| formula | space group | system | functional | remark | result |
|---|---|---|---|---|---|
| OH-terminated m-HfO2(-111) (terminal OH: 2.3 nm⁻², bridging OH: 2.3 nm⁻²) | - | Cl atom (bonded to Al, and to Hf of the surface) of intact adsorbed AlMe2Cl, adsorbate coverage of 0.76 per nm² | HSE06 ΔSCF on r2SCAN+rVV10 geometries | not checked against measurements | core-level Cl 2p3/2 binding-energy shift (relative to Cl bonded to Al in gaseous AlMe2Cl) -1.59 eV |
| HfCuSi | Pnma, no. 62 | r2SCAN cell and atomic positions, with c > a > b | r2SCAN + spin-orbit coupling + Boltzmann transport with a constant mean free path | the same calculation in r2SCAN missed its lab check | 295 K Hall concentration (unsigned, from the mean Hall coefficient) 2.23 ×10²² cm⁻³; Hall mobility at 295 K divided by the mean free path in nm 1.49 cm2/V·s |
| amorphous form of InGaZnO4 | - | O atom (neighbours Zn at 1.95 Å (which has 4 O), Ga at 1.96 Å (5 O), Zn at 2.05 Å (5 O), In at 2.13 Å (5 O); 2.54 Å from the defect) at interstitial H (charge -1; as H on metal; nearest metals Zn at 1.7 Å, In at 1.8 Å, Ga at 2.9 Å, Zn at 3.0 Å and In at 3.2 Å) | r2SCAN ΔSCF | not checked against measurements; a learned potential made the glass; usually not the lowest form at this charge; includes a lasting rearrangement of the glass; without the cell's charged background, about 0.2 eV higher per unit of positive charge | ΔBE(O 1s) relative to the O mean in the defect-free film -0.58 eV |
| a-In–Ga–Zn–O with cation ratio In:Ga:Zn = 4:2:3 | - | In atom (neighbours O at 2.19, 2.19, 2.20, 2.23 and 2.24 Å; H at 1.83 Å; nearest metal Ga at 2.95 Å; 1.83 Å from the defect) at an O vacancy holding one H (charge -1; as H on metal; the missing O was bonded to 3 In; nearest metals In at 1.4 Å, In at 2.1 Å, In at 2.3 Å, Zn at 2.9 Å and Zn at 3.3 Å) | HSE06 on r2SCAN geometries | such values missed their lab check, which had only other elements; a learned potential made the glass; it may ionize in a larger cell; metals trap two of the electrons, and in HSE06 such forms are almost never as stable as charge +1 | nuclear quadrupole interaction constant C_Q(¹¹⁵In) -186 MHz; asymmetry parameter η of the electric field gradient tensor 0.74 |
| In-terminated InP(001)/HfO2 heterostructure | - | Hf atom (bonded to 7 O at 2.07 to 2.34 Å; 3.8 Å into the amorphous HfO2 from the interface) in a stack | DFT-HSE06 | one small model of the interface | q_Hf (IAO, ground state) 1.56 e |
| a shorted capacitor of wurtzite Al0.67Sc0.33N (0001) between Si-ended NiSi2(111) electrodes | - | 8 cation planes thick, ordered alloy with zigzag chains of the rarer cation, fluorite-type NiSi2 strained to fit the film, abrupt single-domain model, polarized from bottom to top, with one N moved from the film's outermost layer into the electrode at the bottom interface, one per 83 Å², neutral cell, planes counted from the interface that the polarization points away from | r2SCAN+rVV10 | not checked against measurements; an electrode reconstructed; the defect is spread over several sites | mean net Bader charge on the cations of cation layer 1 2.05 e; mean net Bader charge on the cations of cation layer 2 2.23 e; mean net Bader charge on the cations of cation layer 3 2.23 e; mean net Bader charge on the cations of cation layer 4 2.23 e; mean net Bader charge on the cations of cation layer 5 2.23 e; mean net Bader charge on the cations of cation layer 6 2.23 e |
| N on O's site in amorphous In-Ga-Zn oxide (In:Ga:Zn = 2:2:1) | - | at an O site originally bonded to Ga at 1.83 Å, Ga at 1.87 Å, In at 2.19 Å, Fermi level at the conduction band minimum, against ½N2 and ½O2 | DD-PBE0 | a learned potential made the glass; not checked against measurements, and a related check on crystals missed; one site in one model | E_f (q = +1) 6.43 eV; E_f (q = -1) 3.95 eV |
| non-crystalline SiCN hydrogenated to 39 at.% H (cell formula Si36N22C28H54) | - | reaction Si-CH3 + HBr → Si-Br + CH4 of one molecule with one Si-CH3 bond, at one representative 1.87 Å Si–C bond, attacked Si coordinated by 1 H and 3 C, leaving C by 3 H and 1 Si at 105°, 113° and 114° to that bond | r2SCAN on r2SCAN+rVV10 geometries | the same calculation in r2SCAN+rVV10 missed its lab check on reaction energies; the glass is a bond-switching model | net reaction energy (zero at infinitely separated molecule and glass, byproduct evolved as free gas, exothermic negative) -1.17 eV |